At the r²SCAN level, SrPtSi2 (R-3m, #166) shows a formation energy of -0.79 eV/atom. According to r²SCAN, Ti3MoSi2Ge2 (Pmm2, #25) has a formation energy of -0.35 eV/atom. At the r²SCAN+rVV10 level, HfV3Ga2N2 (P3m1) (remark: doubtful: it includes the strain energy of another functional's geometry) shows a formation energy of -0.95 eV/atom. At the optB88-vdW level, Ba2Rh (Fm-3m, #225) shows a formation energy of -0.19 eV/atom. According to MACE-MPA-0 (machine-learned potential), Nb8AgPd3 (C2/m) has a formation energy of -0.16 eV/atom. At the WC level, ordered Mg0.8Zn0.2O (I4/m, #87) (remark: doubtful: it includes the strain energy of another functional's geometry) shows a formation energy of -2.50 eV/atom. According to PET-MAD-S 1.6 (machine-learned potential), ordered Hf0.5Zr0.5Si2C3 (Cm, #8) has a formation energy of -0.18 eV/atom. According to r²SCAN, SrNb2Si2C (P4/mmm) has a formation energy of -0.50 eV/atom. At the r²SCAN+D3(BJ)-ATM+SOC level, ordered NaIn0.5Ga0.5Se2 (I-42m, #121) shows a formation energy of -0.96 eV/atom. According to LAK, Sc3HfSn2C2 (P3m1, #156) has a formation energy of -0.71 eV/atom. According to WC, TiVGe (P-62m, #189) (remark: doubtful: it includes the strain energy of another functional's geometry) has a formation energy of -0.51 eV/atom. At the r²SCAN+D4 level, Ga4AlN3As2 (Imm2, #44) (remark: doubtful: it includes the strain energy of another functional's geometry) shows a formation energy of -0.55 eV/atom. According to TM, NbNi2 (Immm) has a formation energy of -0.23 eV/atom. At the GGA-PBEsol level, ordered WIn0.5Ga0.5O4 (Imm2, #44) shows a formation energy of -1.88 eV/atom. According to MACE-MPA-0 (machine-learned potential), Co2AuSi2 (P4/mbm, #127) has a formation energy of -0.26 eV/atom. According to DFT-LDA, Fr2K2OBr2 (I4/mmm, #139) (remark: doubtful: it includes the strain energy of another functional's geometry) has a formation energy of -1.68 eV/atom.